Task: estimate the PBEsol on HSE06 geometries result for Be on Ga's site in beta-Ga2O3 (C2/m) (charge +1, spin 1, on the Ga site with 4 O at a mean 1.84 Å, about C1 symmetry, nucleus: Ga with 6 O at 1.92 to 2.15 Å, 2.15 Å from the atom with the most spin, mean of 2 alike) (remark: a lower, rearranged state exists; the isotropic part lacks core polarization).
Answer: isotropic ⁶⁹Ga hyperfine coupling a -23.5 MHz and axial ⁶⁹Ga hyperfine coupling b (A∥ = a + 2b) -0.12 MHz

Task: estimate the DD-PBE0 on HSE06 geometries result for the Si-N pair (Si_Ga–N_i) in α-GaN (charge +1, spin 1/2, about Cs symmetry, nucleus: Ga with 4 N at 1.96 Å, 2.9 Å from the atom with the most spin) (remark: the isotropic part lacks core polarization).
Answer: isotropic ⁶⁹Ga hyperfine coupling a -10.2 MHz and axial ⁶⁹Ga hyperfine coupling b (A∥ = a + 2b) 0.80 MHz